Simulation summary

## MFM capacitor at 0 V (ferroelectric: Pca21 Hf0.5Zr0.5O2 (001), both electrodes: Si-terminated CoSi2 (001)), 8 cation planes thick, ordered alloy, fluorite-type CoSi2 strained to fit the film, abrupt single-domain model, polarization counted from cubic fluorite, with 1/2 O added and 1/2 H added for each outermost cation at its top interface, at the top electrode
r2SCAN+rVV10 results
remark: this method missed its lab check; the electrode is strained by up to 5.1%; an electrode reconstructed; includes any change in the interface's bonding
effective screening length: 0.210 angstrom